product complex of the gas-phase abstraction Ir(MeCp)(chd) + O → Ir(cyclo[CH2CHCHCHCHCH])(MeCp) + OH, triplet; chd: 1,3-cyclohexadiene
functional: r²SCAN-D4//ωB97X-D3(BJ)
remark: not checked against measurements
H − H(separated reactants) at 298 K: -275.9 kJ/mol

surface step Mo(acac)3* → Mo(acac)2* + acac* on a slab of Mo(110) carrying 8.0 preadsorbed CO per nm², 1.75 nm² cell, acac: acetylacetonate
functional: r²SCAN+rVV10//rev-vdW-DF2
remark: the same calculation in rev-vdW-DF2 missed its lab check on clean surfaces' barriers; a lower path may have been missed; any barrier to entering the layer is left out
apparent activation barrier, referenced to the gas-phase reactant: -2.75 eV

amorphous In2O3, O atom (bonded to 4 In at 2.15 to 2.34 Å), defect-free, quenched sample 6
functional: HSE06 on r²SCAN geometries
remark: such values missed their lab check; a learned potential made the glass
¹⁷O quadrupolar coupling constant C_Q: 3.72 MHz

aqueous reaction H2O + H16Ge10O2 (SMILES [OH][Ge]1([OH])[GeH]2[GeH2][GeH]3[GeH2][GeH]([GeH2]2)[GeH2][GeH]1[GeH2]3) → H18Ge10O3 (SMILES [OH][Ge]([OH])([OH])[GeH]1[GeH2][GeH]2[GeH2][GeH2][GeH2][GeH]([GeH2]2)[GeH2]1), solutes in molecular (undissociated) form, 1 M in pure water, implicit solvation only
functional: r²SCAN-D4/SMD//B3LYP-D4
remark: checked against only a few measurements
free-energy change ΔG from reactants to products at 25 °C: 16.5 kJ/mol

wurtzite Al0.67Sc0.33N(0001) capacitor with short-circuited Mo(110) electrodes, 8 cation planes thick, ordered alloy with zigzag chains of the rarer cation, bcc Mo strained to fit the film, single domain, with Si in place of all the outermost cations at its top interface
functional: r²SCAN+rVV10
remark: not checked against measurements; an interface reacted; such voltages were far off in lab checks, mostly with the wrong sign
built-in bias from the top-minus-bottom electron barrier difference at zero electric displacement: 0.23 V

one C atom on free-standing monolayer h-BN with a Stone–Wales defect, from-below landing site, relaxed defect with distinguishable upper and lower sides
functional: RPBE-D3(0) on r²SCAN+rVV10 geometries
remark: bonds of the sheet break open; the atom heals the defect
net spin magnetic moment μs: 2 μB

amorphous In-Zn oxide (In:Zn = 1:5), O atom (neighbours Zn at 2.01 Å (which has 4 O), Zn at 2.02 Å (4 O), In at 2.07 Å (4 O), Zn at 2.13 Å (5 O); 2.55 Å from the defect) at an O vacancy (charge 0; the missing O was bonded to 3 In and 2 Zn; nearest metals In at 1.5 Å, Zn at 2.2 Å, Zn at 2.3 Å, In at 2.6 Å and In at 2.6 Å), 1 eV broadening, energy scale calibrated to ZnO's measured peak
functional: r²SCAN with a full core hole
remark: such values missed their lab check; a learned potential made the glass
photon energy at which the O K-edge absorption cross section first reaches 0.25 Mb: 531.26 eV
centroid energy of the O K-edge absorption spectrum between 528 and 548 eV: 538.14 eV
O K-edge XAS peak position (1st of 3 peaks): 535.1 eV
energy of the 2nd of 3 peaks in the O K-edge XANES: 536.8 eV
oxygen K-edge NEXAFS peak position (3rd peak out of 3): 539.6 eV

homogeneous gas-phase silylation step TaF5 + Si2H6 → Ta(SiH3)F4 + SiH3F
functional: ωB97M-V//ωB97X-D3(BJ)
remark: not checked against measurements
ΔG of reaction at 400 °C and 1 bar: 36.5 kJ/mol

polar orthorhombic (Pca21) ZrO2 with Al on 6.25% of the cation sites and W on 3.12% of the cation sites, zero stress, single Zr29Al2WO64 SQS cell, homogeneous polarization switching with polar and spacer layers interchanged
functional: DFT (PBEsol)
remark: not checked against measurements
polarisation switching barrier: 21.7 meV per formula unit
reaction energy of polarization switching, E_final − E_initial, without dopant rearrangement: 7.5 meV per formula unit
c-axis spontaneous polarization, half the polarization change on switching: 42.2 μC/cm2

ordered In0.5Ga0.5As, In recoil, CuAu-type ordered zincblende, As_4 first-neighbour shell, 144 atoms, T = 0 K, direction about 3° from [001] and 50° to the closest bond, passing 2.0 Å from the As atom 1.7 Å ahead, one MD run with a 18.8 eV recoil
functional: HSE06 on r²SCAN geometries
remark: not checked against measurements
stored energy of the relaxed damage: 5.49 eV

reaction RhCp(CO)2* → Rh(CO)2* + (Cp)* on Rh(211) precovered with 11.2 H per nm², periodic surface cell of 1.78 square nanometres
functional: harmonic transition-state theory on r²SCAN+rVV10//rev-vdW-DF2
remark: the same calculation in rev-vdW-DF2 missed its lab check on clean surfaces' barriers; an adsorbate's ring lies on the surface, and has nearly left its metal; only an estimate, as no saddle converged; the slab's lower magnetic state isn't used; may be too fast, as any rise to the separated fragments isn't counted
base-10 logarithm of the forward reaction rate constant in s⁻¹ at 200 °C: 4.8
base-10 logarithm of the forward reaction rate constant in s⁻¹ at 300 °C: 6.3
base-10 logarithm of the forward reaction rate constant in s⁻¹ at 400 °C: 7.3

rutile GeO2, technetium substituting for germanium (TcGe), charge +1, spin 1, about C2h symmetry, nucleus: O with 1 Tc at 1.91 Å and 2 Ge at 1.91 Å, 1.91 Å from the atom with the most spin, mean of 2 alike
functional: r²SCAN on HSE06 geometries
remark: the ground state is unsure; in a test radical the isotropic part was over 25% off the all-electron value
isotropic hyperfine parameter a for ¹⁷O: 1.73 MHz
anisotropic ¹⁷O hyperfine coupling constant b (A∥ = a + 2b): 2.65 MHz

amorphous In-Ga-Zn-O (In:Ga:Zn = 1:3:2), Ga atom (bonded to 4 O; 3.03 Å from the defect) at an O vacancy holding one H (charge +1; as H on metal; the missing O was bonded to 2 In, 1 Ga and 1 Zn; nearest metals In at 2.0 Å, Zn at 2.1 Å, In at 2.4 Å, Ga at 3.0 Å and Ga at 3.3 Å)
functional: r2SCAN meta-GGA
remark: not checked against measurements; a learned potential made the glass; without the cell's charged background, about 0.2 eV higher per unit of positive charge; with the core hole its sign may differ
initial-state contribution to the Ga 1s binding energy shift from the average over Ga atoms in the defect-free film: 0.84 eV
defect-induced initial-state shift in the Ga 1s binding energy of the same atom: 0.65 eV

Al-doped, O-deficient tetragonal ZrO2 (P42/nmc) with Al on 12.5% of cation sites and compensating vacancies on 3.12% of O sites, epitaxially strained to the (001) plane of the polar phase at 0% biaxial strain, in its own lowest-energy orientation, single Zr28Al4O62 SQS
functional: r²SCAN+rVV10
remark: not checked against measurements; the tetragonal cell is distorted, and is tetragonal only on average
orientationally averaged ε∞: 4.81

TiSi in Pnma, iodine in an interstitial position (I_i), I on the Si site with the host atom pushed off it, p(HI) = p(H2) = 1 bar, assuming no compound formation
functional: PBEsol on rescaled r²SCAN geometries
remark: not checked against measurements; the lowest interstitial has a host atom off its site, which may take a high barrier to reach; in the undisturbed crystal it would dissolve less, bind to vacancies much more strongly and perhaps move faster; the small cell strains the interstitial, raising its energy
log10 of the iodine solubility (atoms per host atom) at 100 °C: -106.9
log10 of the iodine solubility (atoms per host atom) at 400 °C: -61.6
log10 of the iodine solubility (atoms per host atom) at 800 °C: -40.5

the reaction CH3OH* → CH3O* + H* on Ir(211) precovered with 1.6 (Cp) per nm², 1.82 nm² cell
functional: RPBE//rev-vdW-DF2
remark: the clean surface's cell may differ in width
transition-state destabilisation relative to the clean surface, both energies referenced to the gas (positive = less stable): 0.11 eV